Formula; Symmetry; System; Functional; Remark; Result
Ti2S2SeTe; P3m1, #156; fixed Mo2S2SeTe cell; rev-vdW-DF2; -; "mean distance to the nearest neighbour 2.483 Å; mean distance from the Ti site to its 6 nearest neighbours 2.535 Å"
Sn2Pb4S4TeSe; Amm2, #38; under biaxial strain of +1% in the (001) plane, other dimensions fixed; DFT (PBE); -; "mean distance to the nearest neighbour 2.831 Å; shortest distance from Se to its first shell of neighbours 3.023 Å; longest distance from Se to its first shell of neighbours 3.134 Å"
ordered Sc0.6Al0.4N; R-3m, #166; under biaxial strain of -4.5% in the (0001) plane, other dimensions fixed; DFT (PBEsol); -; "mean distance to the nearest neighbour 2.069 Å; shortest distance from Sc to its first shell of neighbours 2.139 Å; longest distance from Sc to its first shell of neighbours 2.140 Å"
FeAgC2O6; R-3, #148; -3% strain along [0001], no Poisson relaxation; DFT (PBE); not the ground state; "mean distance to the nearest neighbour 1.485 Å; shortest distance from Fe to its first shell of neighbours 2.041 Å; longest distance from Fe to its first shell of neighbours 2.041 Å"
TiZrSiGe; Pm, #6; under biaxial strain of +1.5% in the (001) plane, other dimensions fixed; DFT (PBEsol); -; "mean distance to the nearest neighbour 2.609 Å; shortest distance from Zr to its first shell of neighbours 2.690 Å; longest distance from Zr to its first shell of neighbours 2.929 Å"
SiGe; P3m1; +1.6% biaxial strain in the (0001) plane, other dimensions held; DFT (PBE); -; "mean distance to the nearest neighbour 2.430 Å; shortest distance from Ge to its first shell of neighbours 2.438 Å; longest distance from Ge to its first shell of neighbours 2.517 Å"
Li2TaNbS6; R3; +2% biaxial strain in the (0001) plane, other dimensions held; DFT (PBE); -; "mean distance to the nearest neighbour 2.383 Å; shortest distance from Ta to its first shell of neighbours 2.330 Å; longest distance from Ta to its first shell of neighbours 2.638 Å"
Gd2CuO4 (gadolinium copper oxide); I4/mmm, #139; under biaxial strain of +3% in the (001) plane, other dimensions fixed; DFT (PBE); -; "mean distance to the nearest neighbour 2.193 Å; shortest distance from Cu to its first shell of neighbours 2.015 Å; longest distance from Cu to its first shell of neighbours 2.015 Å"